{"compound": "Hg2Zn3S4Se", "space_group": "I-4m2", "system": "(100) surface, 3.9 Å film", "method": "HSE06", "computed E_g (direct) [eV]": 2.688}
{"compound": "KIrS₂ (112̄0) surface", "space_group": "R3̄m", "system": "7.4 Å slab", "method": "HSEsol", "computed E_g (direct) [eV]": 1.420}
{"compound": "SrAl₂Te₄ (100) surface", "space_group": "I422", "system": "12.3 Å slab", "method": "TASK", "computed E_g (direct) [eV]": 3.174}
{"compound": "Sr3CoC3N3", "space_group": "P63/m", "method": "r2SCAN", "computed E_g (direct) [eV]": 1.631}
{"compound": "K₂HOBr (100) surface", "space_group": "P2₁/m", "system": "6.3 Å slab", "method": "PBEsol", "computed E_g (direct) [eV]": 3.329}
{"compound": "NaPdO6I", "space_group": "P312", "system": "(11-20) surface, 10.3 Å film", "method": "r2SCAN", "computed E_g (direct) [eV]": 0.393}
{"compound": "TlCuS", "space_group": "P4/nmm", "system": "sheet, 1 layer", "method": "HSE06", "computed E_g (direct) [eV]": 1.618}
{"compound": "Cs₅CuSb₂", "space_group": "R3̄m", "method": "HSE03", "computed E_g (direct) [eV]": 1.663}
{"compound": "IrSF", "space_group": "P3m1", "system": "two-dimensional crystal, 2 layers thick", "method": "rev-vdW-DF2", "computed E_g (direct) [eV]": 1.376}
{"compound": "Hg₂SiTe₄", "space_group": "I4̄2m", "method": "LDA", "computed E_g (direct) [eV]": 0.560}
{"compound": "Bi₂Te₃", "space_group": "Pnma", "system": "two-dimensional crystal, 1 monolayer", "method": "HSE06+D3", "computed E_g (direct) [eV]": 1.630, "experiment": "bulk Bi2Te3 (R-3m): smallest direct gap 0.18 eV"}
{"compound": "BeZnSn2As4", "space_group": "I-4", "system": "(100) surface, 8.6 Å film", "method": "HSE06", "computed E_g (direct) [eV]": 1.291}
{"compound": "Zn2PAt", "space_group": "I-42d", "method": "HSE12", "computed E_g (direct) [eV]": 2.383}
{"compound": "PbSbO₂I", "system": "(110) slab, thickness ≈ 11 Å, indices referred to the ordered cell, Cl substituted for the outermost I", "method": "PBEsol", "computed E_g (direct) [eV]": 2.480}
{"compound": "Sc4BBrCl4", "space_group": "C2/m", "system": "(010) surface, 7.1 Å film", "method": "HSE06", "remark": "doubtful", "computed E_g (direct) [eV]": 0.343}
{"compound": "InSbSe", "space_group": "Pm", "system": "two-dimensional crystal, 4 layers thick", "method": "r2SCAN+rVV10", "computed E_g (direct) [eV]": 0.411}
{"compound": "Cs₂AgAuCl₂Br₄ (100) surface", "space_group": "I4/mmm", "system": "11.3 Å slab", "method": "HSEsol", "computed E_g (direct) [eV]": 1.907}
{"compound": "Ba₂OsH₆ (111) surface", "space_group": "Fm3̄m", "system": "9.2 Å slab", "method": "PBEsol", "computed E_g (direct) [eV]": 1.698}
{"compound": "Bi₂O₃", "space_group": "Pbcn", "method": "r2SCAN", "computed E_g (direct) [eV]": 2.485, "experiment": "Bi2O3 (β, tetragonal, P-421c): band gap 2.58 eV"}
{"compound": "NaAcPb2S4", "space_group": "I4/mmm", "method": "BEEF-vdW", "computed E_g (direct) [eV]": 1.119}
{"compound": "In₃As₂Sb", "space_group": "Cmc2₁", "method": "HISS+SOC", "computed E_g (direct) [eV]": 0.248}
{"compound": "YScInN₃ (001) surface", "space_group": "P4/nmm", "system": "13.9 Å slab", "method": "HSE06", "computed E_g (direct) [eV]": 1.479}
{"compound": "RbCdIrCl₆ (112̄0) surface", "space_group": "P312", "system": "13.0 Å slab", "method": "HSE06", "computed E_g (direct) [eV]": 2.536}
{"compound": "InSbS4", "space_group": "P2/m", "method": "HSE06", "computed E_g (direct) [eV]": 1.517}